DFT results

When the (110) surface of KO3 (I4/mcm) (ending in half a plane of K over O) is calculated with r2SCAN meta-GGA, the half the trace of the surface stress tensor (tensile positive) is -0.3 N/m.

We ran r2SCAN meta-GGA on the MoP₄ (110) surface (C2/c, no. 15) (terminated by a half layer of P over P) and found that its half the trace of the surface stress tensor (tensile positive) is 1.6 N/m.

We ran r2SCAN meta-GGA on the orthorhombic Cr₃C₂ (101) surface (terminated by C over Cr, Cr and CrC) and found that its half the trace of the surface stress tensor (tensile positive) is 0.7 N/m.

When the CaRuZn (001) surface (Imma, no. 74) (terminated by a half layer of Zn over Ca) is calculated with r2SCAN meta-GGA, the half the trace of the surface stress tensor (tensile positive) is 1.6 N/m.

We ran r2SCAN meta-GGA on the Co₃Ni₇ (010) surface (C2/m, no. 12) (terminated by Co₃Ni₇ over Co₃Ni₇) and found that its half the trace of the surface stress tensor (tensile positive) is 2.3 N/m.

We ran r2SCAN meta-GGA on the Pt₂NiGe (010) surface (Fmmm, no. 69) (terminated by a half layer of Pt over Ni) and found that its half the trace of the surface stress tensor (tensile positive) is 0.2 N/m.

When the TiTa₃O₆ (10-11) surface (R-3, no. 148) (terminated by O over O and Ta) is calculated with r2SCAN+U, the half the trace of the surface stress tensor (tensile positive) is -0.1 N/m.

We ran r2SCAN meta-GGA on the Hf₂Zr₂C₃ (001) surface (C2/m, no. 12) (terminated by Hf over C) and found that its half the trace of the surface stress tensor (tensile positive) is 1.4 N/m.

When the NbCoB₂ (100) surface (Pnma, no. 62) (terminated by a half layer of Co over Nb, B, B, B, B, Nb, 2 Co and Nb) is calculated with r2SCAN meta-GGA, the half the trace of the surface stress tensor (tensile positive) is 3.0 N/m.

When the (210) surface of Co2Ge (Pnma) (ending in CoGe over Co) is calculated with r2SCAN meta-GGA, the half the trace of the surface stress tensor (tensile positive) is 3.0 N/m.

We ran r2SCAN meta-GGA on the Rb₂In₃ (101) surface (I4/mmm, no. 139) (terminated by Rb over In) and found that its half the trace of the surface stress tensor (tensile positive) is 0.4 N/m.

We ran r2SCAN+rVV10 on the Rb₃Cu₂Cl₇ (001) surface (Ccce, no. 68) (terminated by 2 Cl over Rb₃Cu₂Cl₃) and found that its half the trace of the surface stress tensor (tensile positive) is 0.2 N/m.

We ran r2SCAN meta-GGA on the Heusler LuNi₂Sn (111) surface (Fm-3m, no. 225) (terminated by a half layer of Lu over Ni) and found that its half the trace of the surface stress tensor (tensile positive) is 4.7 N/m.

When the Sn₂H₃CPO₃Cl₂ (01-1) surface (P-1, no. 2) (terminated by H (out of SnH) over HC (out of HCOCl), Sn, H, O, a half layer of P₂O₂, OCl (out of HCOCl), Cl, Sn (out of SnH) and SnH) is calculated with r2SCAN+rVV10, the half the trace of the surface stress tensor (tensile positive) is 0.1 N/m.

When the In₂GeTe (110) surface (I-42d, no. 122) (terminated by In over GeTe) is calculated with r2SCAN+rVV10, the half the trace of the surface stress tensor (tensile positive) is 0.5 N/m.

We ran r2SCAN meta-GGA on the ordered Mg₀.₅Zn₁.₅Hf (100) surface (P4/mmm, no. 123) (terminated by a half layer of Zn over MgHf₂) and found that its half the trace of the surface stress tensor (tensile positive) is 1.5 N/m.

We ran r2SCAN meta-GGA on the Ge₅Se₆ (131) surface (C2/m, no. 12) (terminated by Ge₅Se₆ over Ge₅Se₆) and found that its half the trace of the surface stress tensor (tensile positive) is -0.2 N/m.

We ran r2SCAN meta-GGA on the Ag₆MnF₁₂ (10-11) surface (R-3, no. 148) (terminated by F over Ag, F and Ag) and found that its half the trace of the surface stress tensor (tensile positive) is -0.1 N/m.

When the Cu₂PSe₄ (001) surface (I-42m, no. 121) (terminated by a half layer of P over 2 Se) is calculated with r2SCAN meta-GGA, the half the trace of the surface stress tensor (tensile positive) is 0.5 N/m.

When the NdMgPt (10-10) surface (P-62m, no. 189) (terminated by Nd over Pt) is calculated with r2SCAN meta-GGA, the half the trace of the surface stress tensor (tensile positive) is 0.3 N/m.

We ran r2SCAN meta-GGA on the Ca₂Ir₂Si (110) surface (C2/c, no. 15) (terminated by Ca over Ir) and found that its half the trace of the surface stress tensor (tensile positive) is 1.5 N/m.

When the Mg₅AgIn₄ (001) surface (P4/mmm, no. 123) (terminated by a half layer of Mg over In, Mg, In, Mg and Ag) is calculated with r2SCAN meta-GGA, the half the trace of the surface stress tensor (tensile positive) is -0.7 N/m.

When the CaZn₂ (110) surface (Imma, no. 74) (terminated by Zn over Ca) is calculated with r2SCAN meta-GGA, the half the trace of the surface stress tensor (tensile positive) is 0.6 N/m.

We ran r2SCAN meta-GGA on the Sc₄NiPt₂Zn (11-20) surface (R-3m, no. 166) (terminated by Sc₄NiPt₂Zn over Sc₄NiPt₂Zn) and found that its half the trace of the surface stress tensor (tensile positive) is 2.0 N/m.